Calculated properties

formula & space group & theory & remark & polycrystalline transverse sound velocity [km/s] & Debye temperature from elastic wave velocities [K] \\
\hline
Ba₂Cu₂STeSe & No. 8 & PET-OMAD-S (machine-learned potential) & - & 1.829 & 207.8 \\
Cu₃PtNi₂ & No. 156 & DFT-PBEsol & - & 2.653 & 387.9 \\
Al₂BiSbO₈ & No. 71 & SevenNet-l3i5 (machine-learned potential) & - & 3.836 & 570.5 \\
Mn3Si & P63/mmc & DFT-PBEsol & not the ground state & 2.945 & 444.4 \\
MgCd3S2Te2 & Amm2 & DFT-PBEsol & - & 1.729 & 189.3 \\
Li₂YScS₄ & No. 10 & DFT-PBEsol & - & 3.400 & 424.4 \\
ordered Cd₀.₂₅Hg₀.₅Zn₀.₂₅Te₀.₅S₀.₅ & No. 38 & Stillinger-Weber (force field) & - & 1.813 & 200.3 \\
Hf₂TiS₃ & No. 190 & DFT-HSE06 & - & 3.517 & 457.3 \\
Be₃ZnCd₂S₄Se₂ & No. 1 & PET-OMAD-S (machine-learned potential) & - & 2.766 & 345.8 \\
Sn3Ge3SeS3Te2 & Cm & PET-OMAD-S (machine-learned potential) & - & 1.790 & 204.7 \\
Li₂AcInSe₃S & No. 8 & DFT-PBEsol & - & 2.098 & 243.0 \\
ordered YSc₀.₅In₀.₅N₂ & No. 25 & DFT-PBEsol & - & 4.144 & 581.2 \\